Computed values

DFT-r2SCAN gives an In atom (bonded to 6 O; 2.94 Å from the defect) at interstitial H (charge +1; as a hydroxyl; nearest metals Ga at 2.3 Å, In at 2.6 Å, Ga at 2.6 Å, Zn at 2.7 Å and Ga at 2.9 Å) in amorphous InGaZnO4 (remark: such values missed their lab check, which had only other elements; a learned potential made the glass) a ¹¹⁵In nuclear quadrupole coupling constant (C_Q) of -150 MHz and an electric field gradient asymmetry parameter of 0.75.